DFT-LDA predicts that a neutral vacancy on the N sublattice (5-fold site) in Mg2ZnBN3 [P63/mmc] (42-atom supercell, elemental reference states) (remark: doubtful: it includes the strain energy of another functional's geometry) has a formation energy E_f of 3.67 eV.
PET-OMat-S (machine-learned potential) predicts that a neutral vacancy on the Te sublattice (next to 3 Pb and 3 Sn) in MgPb3Sn2Te6 [P-1] (36-atom supercell, elemental reference states) has a formation energy E_f of 1.89 eV.